Simulation summary

Task: estimate the r2SCAN+rVV10 with independent particles and HSE06's gap result for Ba2CuO2I (Pmmn) (gap: HSE06, wavelength: 589, thickness: 500).
Answer: ion-clamped dielectric constant within the independent-particle approximation (IPA) 3.53